Computed values

With LDA, we obtain for Sb2SiWO8 [Pm] a calculated Eg (direct) of 1.978 eV.